With r²SCAN+U, we obtain for ThFeI5Cl (P1, no. 1) (remark: the magnetic order is undecided) a net spin moment of 0.50 μB/atom.

With r²SCAN, we obtain for calcium peroxide (CaO2) (Cmce, no. 64) a net spin moment of 0.00 μB/atom.